crystal & theory & remark & base-10 logarithm of the desorption rate constant in s⁻¹ at 200 °C & base-10 logarithm of the desorption rate constant in s⁻¹ at 300 °C & base-10 logarithm of the desorption rate constant in s⁻¹ at 400 °C \\
\hline
HCl adsorbed on Al-terminated D023-ZrAl$_{3}$(110) & detailed balance with unit sticking on optB88-vdW//rev-vdW-DF2 & the same calculation in rev-vdW-DF2 missed its lab check on binding energies & 11.0 & 11.4 & 11.6 \\